Simulation summary

crystal & space group & case & theory & remark & result \\
\hline
OH-terminated amorphous InGaZnO$_{4}$ (6.9 OH nm⁻²) & - & band of the skeletal bend at C bonded to three C and N (mixed with the rock of CH3 bonded to C; the 2nd highest in wavenumber of 3 such; one mode per cell) at the reacting site before the step O-H* + O-SiH2(NHtBu)* → (O)2SiH2* + tBuNH2 (earlier: SiH2(NHtBu)2 binds at O-H and loses NHtBu as tBuNH2), slab model with a cell area of 1.2 nm² & DFT (PBEsol) & not checked against measurements; one small patch, and a learned potential made the glass & out-of-plane IR intensity per cell 0.0 km/mol \\
baddeleyite-type hafnium dioxide & - & defect pair of indium incorporated on the hafnium sublattice and scandium incorporated on the hafnium sublattice (In$_{Hf}$–Sc$_{Hf}$), charge -1, spin 1/2, about C1 symmetry, nucleus: In with 7 O at 2.10 to 2.40 Å, part of the defect, 2.4 Å from the atom with the most spin & r²SCAN on HSE06 geometries & a lower, rearranged state exists & NQCC of ¹¹⁵In 144 MHz; spin density integrated over the atom's Voronoi cell 0.001 electrons \\
transfer of one chlorine atom from Al(CH$_{3}$)Cl$_{2}$* to the surface, leaving Al(CH$_{3}$)Cl*, on Al/Co-terminated CoAl(110) at an initial coverage of 13.2 Al* per nm² & - & periodic surface cell of 0.91 square nanometres & optB88-vdW//rev-vdW-DF2 & the same calculation in rev-vdW-DF2 missed its lab check on clean surfaces' barriers; a bond is so stretched that an adsorbate may be little more than its pieces; the saddle has no imaginary mode on a rigid slab; a reactant or product has no intact minimum; further bonds break past the saddle & activation energy (E$_{a}$) relative to the adsorbed reactant state 0.35 eV \\
β-Si$_{3}$N$_{4}$(0001) (NH$_{2}$: 6.0 nm⁻², NH: 6.0 nm⁻²) & - & etch step (*N)2(*NH)Si(CF3) + HF(g) → (*N)2(*NH)SiF + CHF3(g) (HF replacing CF3), lateral cell size: 1.50 nm² & transition-state theory on RPBE//r²SCAN+rVV10 & r2SCAN+rVV10 missed its lab check on barriers; a higher saddle may lie on the way; a lower path may exist & base-10 logarithm of the reaction rate in s⁻¹ per unoccupied site, starting from the gaseous reactant at 1 Torr and 25 °C -27.6; base-10 logarithm of the reaction rate in s⁻¹ per unoccupied site, starting from the gaseous reactant at 1 Torr and 250 °C -14.0; base-10 logarithm of the reaction rate in s⁻¹ per unoccupied site, starting from the gaseous reactant at 1 Torr and 600 °C -6.7; log base 10 of the per-second reaction rate constant of the adsorbed species at 25 °C -22.7; log base 10 of the per-second reaction rate constant of the adsorbed species at 250 °C -6.8; log base 10 of the per-second reaction rate constant of the adsorbed species at 600 °C 1.7 \\
isolated H adatom on Al(110) & - & - & r²SCAN+rVV10 & this method missed its lab check on barriers & adatom migration barrier for hopping in the most favorable direction 0.292 eV; activation energy for surface diffusion by hopping, second-lowest-barrier direction 0.425 eV \\
first transition state in the aqueous oxidation of the Si-Si bond of SiH(OH)-Si on an edge of a ten-atom cage cut from silicon and capped with H, as on a (100) face (a cluster model of silicon) by H2O2 with HF & - & 3 further explicit waters, etchant at 1 mol/L, its parts already together, multistep oxidation; at this point: Si-O forms and 5 H transfers & ωB97M-V/SMD//B3LYP-D4 & - & Si(central)–Si(leaving) Wiberg index 0.96; intrinsic atomic orbital (IAO) charge on the Si center 0.68 e; IAO charge on the leaving Si 0.03 e; Wiberg bond order (WBO) of the forming silicon–oxygen bond 0.29 \\
a-In-Zn-O (cation ratio In:Zn = 1:3) & - & O atom (bonded to 3 In and 1 Zn; 3.82 Å from the defect) at an O vacancy holding one H (charge -1; as H on metal; the missing O was bonded to 1 In and 3 Zn; nearest metals Zn at 1.9 Å, Zn at 2.0 Å, Zn at 2.1 Å, In at 2.2 Å and Zn at 3.1 Å) & r2SCAN meta-GGA & such values missed their lab check; a learned potential made the glass; it may ionize in a larger cell; metals trap two of the electrons, and in HSE06 such forms are almost never as stable as charge +1 & ¹⁷O QCC (C_Q) 2.35 MHz; EFG tensor asymmetry 0.63 \\
antiparallel bilayer of H-WTe2 on GaS midway between AbbA BaB and AbbA CbC stacking & - & stacking sequence read from the bottom up, capital letters denote anions, lattice-matched by strain & rev-vdW-DF2 & not checked against measurements & potential step (top vacuum minus bottom vacuum) 13.5 mV \\
clean rutile TiO$_{2}$(110) & - & C atom (in CHO2; bonded to H and 2 O) of reacted HCOOH (split into CHO2 (on Ti) and H (on O)), surface coverage 0.87 nm⁻² & PBEsol ΔSCF on r²SCAN+rVV10 geometries & not checked against measurements; other products may be lower; less sure, as electrons probably drifted into a level that the hole pulls down & ΔBE(C 1s) vs. C bonded to H and 2 O in HCOOH(g) -1.35 eV \\
W(110) surface with a 1/2 ML (2×1) oxygen overlayer in threefold sites & - & surface W atom (bonded to O and 10 W, and to Zn of the adsorbate; 1.2 Å below the adsorbate-free surface's top heavy atom; one of 2 alike) beside the adsorbed product of the step ZnEt2 → ZnEt* + Et*, surface coverage 0.88 nm⁻² & r²SCAN ΔSCF on r²SCAN+rVV10 geometries & its lab check passed, but had no case like this; the product may have lower forms & W 4f7/2 BE (vs. E$_{F}$, one-point calibration to experiment) 31.38 eV; W 4f7/2 relative binding energy (substrate line set to zero) -0.02 eV; W 4f7/2 CLS in the initial-state approximation, relative to the substrate peak 0.14 eV; final-state component of the W 4f7/2 CLS (referenced to the substrate line) -0.16 eV \\
gaseous AlH(NH3) & - & name: amminehydridoaluminium & binary-encounter-Bethe (BEB) theory on Hartree-Fock orbitals with an ωB97M-V threshold & this method missed its lab check & σ$_{max}$ (total electron-impact ionization) 8.20 Å² \\
the reaction CoCp(CO)2* → Co(CO)2* + (Cp)* on Si-terminated CoSi2(111) precovered with 2.0 (Cp) per nm² & - & 1.49 nm² cell & r²SCAN+rVV10//rev-vdW-DF2 & the same calculation in rev-vdW-DF2 missed its lab check on clean surfaces' barriers; the layer rearranges into a higher form than its reference, and a lower one may exist; the search may have missed a lower arrangement of the layer; DFT didn't follow the whole path & activation energy (E$_{a}$) relative to the adsorbed reactant state 1.69 eV \\
bare MgO(100) & - & ordered monolayer of the thiol C10H5F17S (R-SH → RS* + H*, R = 1H,1H,2H,2H-perfluorodecyl, H* on a surface anion), 2.84 molecules per nm², 1 per cell & BEEF-vdW on rev-vdW-DF2 geometries & this kind of calculation missed its lab check; such changes were mostly too negative; protons moved, so the layer isn't quite the equation's product & coating-induced vacuum level shift without band bending -0.16 eV \\
Si on C's site near the interface of nitrided SiO2 on the polar faces of 4H-SiC & - & 0.4 Å into the 4H-SiC from interface 2, the C face, (000-1), of 4H-SiC against nitrided SiO2, at a site bonded to 1 O + 3 Si & HSE06 hybrid DFT & one site in one model & spin-only total magnetic moment of the supercell, charge state 0 0.00 μ_B; shortest bond length of the Si atom, to O, charge state 0 1.610 Å; partial charge of the silicon atom from intrinsic atomic orbitals, charge state 0 0.45 e \\
clean, distorted cubic TaN(100) surface & - & F atom (bonded to Si) of intact adsorbed SiF4, surface coverage 0.65 nm⁻² & PBEsol ΔSCF on r²SCAN+rVV10 geometries & its lab check passed, but had no case like this; the thin slab distorts; the surface is metastable, as it has a lower form; partly dissociated, with a bond stretched by over 18%; the slab is probably too thin, so it may be 0.4 eV off & F 1s BE (vs. E$_{F}$, one-point calibration to experiment) 685.99 eV \\
reaction ScCp2Cl* → ScCpCl* + (Cp)* on Al/Sc-terminated Al3Sc(111) precovered with 10.3 H per nm² & - & periodic surface cell of 2.03 square nanometres & harmonic transition-state theory on RPBE//rev-vdW-DF2 & DFT didn't follow the whole path; may be too fast, as any rise to the separated fragments isn't counted; the reactant is unbound in this method, so this means little & log₁₀ of the forward rate constant k$_{f}$ (s⁻¹) at 200 °C -2.0; log₁₀ of the forward rate constant k$_{f}$ (s⁻¹) at 300 °C 0.6; log₁₀ of the forward rate constant k$_{f}$ (s⁻¹) at 400 °C 2.4 \\
a-Ga-Zn-O (cation ratio Ga:Zn = 1:2) & - & O atom (bonded to 1 Ga and 2 Zn; 2.95 Å from the defect) at interstitial H (charge -1; as a hydroxyl; nearest metals Zn at 2.5 Å, Ga at 2.5 Å, Zn at 2.6 Å, Ga at 2.7 Å and Zn at 2.8 Å) & LAK on r²SCAN geometries & such values missed their lab check; a learned potential made the glass; it may ionize in a larger cell; metals trap two of the electrons, and in HSE06 such forms are almost never as stable as charge +1; the sign means little, as η is near 1 & ¹⁷O QCC (C_Q) -3.76 MHz \\
bare (110)-oriented RuAl surface & - & ordered monolayer of the thiol C11H24OS (R-SH → RS* + ½ H2, R = 11-hydroxyundecyl) & optB88-vdW on rev-vdW-DF2 geometries & this kind of calculation missed its lab check; r2SCAN+rVV10's magnetism here may be an artefact & SAM packing density with the lowest energy per adsorbate (3.19 vs 3.99 vs 5.32) 3.99 molecules/nm² \\
MoO$_{2}$Br$_{2}$* → MoOBr$_{2}$* + O* on Mo(321) precovered with 6.3 Br/nm² & - & periodic surface cell of 1.11 square nanometres & RPBE//rev-vdW-DF2 & the layer rearranges into a higher form than its reference, and a lower one may exist & activation energy (E$_{a}$) relative to the adsorbed reactant state 0.61 eV; transition-state energy relative to the gas-phase reactant -0.22 eV; transition-state energy relative to that on the clean surface, both referenced to the gas phase 3.97 eV \\
Al(CH$_{3}$)$_{3}$* → Al(CH$_{3}$)$_{2}$* + CH$_{3}$* on hfac-precovered (2.2 nm⁻²) Al-terminated θ-CuAl$_{2}$(001) & - & 1.83 nm² cell, hfac: hexafluoroacetylacetonate & r²SCAN+rVV10//rev-vdW-DF2 & this method puts whole depositions too far uphill; the layer rearranges into a lower form than its reference; the surface itself rearranges; the layer has a lower arrangement that the search missed; the search may have missed a lower arrangement of the layer & ΔE$_{rxn}$ (species adsorbed separately) -0.65 eV \\
In-Ga-Zn oxide (amorphous, 2:3:1 metal atomic ratio) & - & O atom (bonded to 1 In, 1 Ga and 1 Zn at 1.81 to 2.06 Å), quenched sample no. 7, free of defects & r2SCAN meta-GGA & such values missed their lab check; a learned potential made the glass & ¹⁷O QCC (C_Q) 5.13 MHz; EFG tensor asymmetry 0.38 \\
(101) surface of α-cristobalite SiO$_{2}$ with 4.9 Q³ silanols/nm² & - & band of the symmetric Si-C stretch of CH3 bonded to Si (mixed with the symmetric Si-O stretch of O bonded to two Si; motion of the slab's own bonds; one mode per cell) at the reacting site after the step O-H* + SiMe3(NC4H8) → O-SiMe2(NC4H8)* + CH4, slab model with a cell area of 1.6 nm² & rev-vdW-DF2 & such values missed their lab check in r2SCAN+rVV10; the product may have lower forms; less sure, as it couples to atoms that were held & harmonic frequency 618 cm^-1 \\
tetragonal SrTiO3 & I4/mcm & Cu on Ti's site, net spin 1 μB at charge 0 and 2 μB at charge -1, in a metastable form at charge 0 & HISS & may be a broken-symmetry spin state; the carrier changes its orbital on the way; depends on the cell's size; may include a distortion of the host itself; such barriers missed their lab check, and real ones can be far lower & E$_{b}$,p (classical, CC diagram, q = -1 before capture) 0.08 eV \\
TiI adsorbed on Al-terminated γ-TiAl(110) precovered with 17.5 Al per nm² & - & periodic surface cell of 1.37 square nanometres & r²SCAN+rVV10//rev-vdW-DF2 & the same calculation in rev-vdW-DF2 missed its lab check on clean surfaces; the energy of spin polarization is rev-vdW-DF2's; the slab's lower magnetic state isn't used & ΔE$_{ads}$ relative to the clean surface (positive = weaker adsorption) 0.02 eV \\
the gas-phase insertion ScCl3 + GeH2 → Sc(GeH2Cl)Cl2 & - & - & CCSD(T)//ωB97X-D3(BJ) & the same calculation in ωB97M-V missed its lab check on transition metals' reaction enthalpies; the bond is only partly broken in the product & enthalpy change of the reaction at 298 K -140.7 kJ/mol \\
wurtzite aluminium nitride & P6$_{3}$mc & defect pair of scandium incorporated on the aluminum sublattice and zirconium incorporated on the aluminum sublattice (Sc$_{Al}$–Zr$_{Al}$), charge 0, spin 1/2, about C1 symmetry, nucleus: N with 2 Al at 1.83 to 1.84 Å, 1 Zr at 2.04 Å and 1 Sc at 2.06 Å, 2.04 Å from the atom with the most spin & r²SCAN on HSE06 geometries & - & ¹⁴N NQCC 0.87 MHz; spin density integrated over the atom's Voronoi cell 0.051 electrons \\
cubic boron monoarsenide & F$\bar{4}$3m & O_As at the As core of the 30° Shockley partial dislocation, Burgers vector 1/6⟨112⟩, line along ⟨110⟩, glide plane (111), core structure: glide set, with its core atoms paired along the line, one defect per 13.5 Å of line & r2SCAN meta-GGA & this method missed its lab check in Si; includes the potential of a charged line, which depends on the cell & defect–dislocation interaction energy, attraction counted as positive, Fermi energy 0.11 eV above the valence band edge 2.06 eV; defect–dislocation interaction energy, attraction counted as positive, Fermi energy 0.7 eV above the valence band edge 2.63 eV \\
clean Si(100)-p(2×2) with buckled dimers & - & band of the N-C stretch of CH2 bonded to C and N (mixed with the C-C stretch of CH3 bonded to C; the lower in wavenumber of 2 such; 2 modes per cell) at the reacting site after the step Hf(NEtMe)4 → Hf(NEtMe)3* + NEtMe*, slab model with a cell area of 1.2 nm² & DFT (PBEsol) & not checked against measurements; the product may have lower forms & out-of-plane IR intensity per cell 4.3 km/mol \\
a-In-Ga-O (cation ratio In:Ga = 1:1) & - & O atom (bonded to 3 In at 2.05 to 2.14 Å), quenched sample no. 8, free of defects & r2SCAN meta-GGA & such values missed their lab check; a learned potential made the glass & ¹⁷O QCC (C_Q) 5.27 MHz; EFG tensor asymmetry 0.74 \\
bare amorphous Al2O3 & - & Zn atom (in C2H5Zn; bonded to C, and to 2 O of the surface) of reacted ZnEt2 (split into C2H5Zn (on O) and C2H5 (on Al)), coverage 0.90 per nm² & HSE06 ΔSCF on r²SCAN+rVV10 geometries & not checked against measurements; one small patch, and a learned potential made the glass; other products may be lower & Zn 2p3/2 binding-energy shift from the gas-phase ZnEt2 reference (Zn bonded to 2 C) -0.54 eV \\
cubic copper & Fm$\bar{3}$m & (100) cleavage through a layer of substitutional Mg on Cu sites, Mg areal density 3.92 nm⁻², i.e. 1 per 4 in-plane primitive cells, uncharged cell, interlayer spacing 1.79 Å at the cut & r2SCAN meta-GGA & this method missed its lab check & change in relaxed ideal work of fracture per Mg atom (energy at the new surface minus that in the bulk, negative if embrittling) -0.71 eV; change in relaxed work of separation ΔW$_{sep}$/W$_{sep}$,0 relative to the pure crystal -12.8 % \\
solid C6H20N4Si (SMILES CN(C)N[Si](C)(C)NN(C)C) & - & molecular crystal, space group P-1, 2 formula units per primitive cell & r²SCAN-D4//rev-vdW-DF2 & the same calculation in rev-vdW-DF2 missed its lab check on differences between like compounds; melting and decomposition are ignored & common logarithm of the equilibrium vapor pressure in Pa at -25 °C 0.8 \\